* AlN, C<sub>N</sub>-Sc<sub>Al</sub>, charge 0, spin 1/2, about C3v symmetry, nucleus: Al with 4 N at 1.88 to 1.89 Å, 4.24 Å from the atom with the most spin, mean of 6 alike: HSE06 ²⁷Al quadrupolar coupling constant 1.40 MHz, asymmetry parameter of the electric-field-gradient (EFG) tensor 0.34, N↑ − N↓ in the atom's Voronoi cell 0.002 electrons, atomic p spin population ρ<sub>p</sub> (PAW sphere) 0.001 electrons, N<sub>d</sub>↑ − N<sub>d</sub>↓ in the atom's PAW sphere 0.001 electrons
* zircon-type HfSiO<sub>4</sub>, Al<sub>Si</sub>-B<sub>Si</sub>, charge -1, spin 1/2, about Cs symmetry, nucleus: Al with 4 O at 1.72 to 1.73 Å, part of the defect, 3.2 Å from the atom with the most spin: PBEsol on HSE06 geometries ²⁷Al quadrupolar coupling constant -9.14 MHz, N↑ − N↓ in the atom's Voronoi cell -0.001 electrons
* alpha-Al2O3 in R-3c, Na on Al's site, charge +1, spin 3/2, about C3 symmetry, nucleus: Al with 6 O at 1.85 to 1.97 Å, 2.92 Å from the atom with the most spin, mean of 3 alike: HSE06 (remark: the ground state is unsure) ²⁷Al quadrupolar coupling constant 1.20 MHz, asymmetry parameter of the electric-field-gradient (EFG) tensor 0.26, N↑ − N↓ in the atom's Voronoi cell -0.003 electrons, atomic s spin population ρ<sub>s</sub> (PAW sphere) -0.001 electrons, atomic p spin population ρ<sub>p</sub> (PAW sphere) -0.002 electrons
* HfO2 in Pca21, Al on Hf's site next to N on O's site, charge -1, spin 1/2, on the O site with 3 Hf at a mean 2.10 Å, about C1 symmetry, nucleus: Al with 5 O at 1.92 to 2.09 Å and 1 N at 1.97 Å, part of the defect, 1.97 Å from the atom with the most spin: DD-PBE0 on HSE06 geometries (remark: the electron may be partly the host's own) ²⁷Al quadrupolar coupling constant -6.80 MHz, N↑ − N↓ in the atom's Voronoi cell -0.003 electrons
* ordered Hf<sub>0.5</sub>Zr<sub>0.5</sub>O<sub>2</sub> in Pc, Al<sub>Hf</sub>-Sc<sub>Hf</sub>, polar orthorhombic phase, Hf and Zr in alternate (001) planes, charge -1, spin 1/2, about C1 symmetry, nucleus: Al with 6 O at 1.91 to 2.01 Å, part of the defect, 1.91 Å from the atom with the most spin: HSE06 (remark: this charge is never the stable one) ²⁷Al quadrupolar coupling constant -3.80 MHz, asymmetry parameter of the electric-field-gradient (EFG) tensor 0.81, N↑ − N↓ in the atom's Voronoi cell -0.010 electrons, atomic s spin population ρ<sub>s</sub> (PAW sphere) -0.003 electrons, atomic p spin population ρ<sub>p</sub> (PAW sphere) -0.005 electrons, N<sub>d</sub>↑ − N<sub>d</sub>↓ in the atom's PAW sphere -0.001 electrons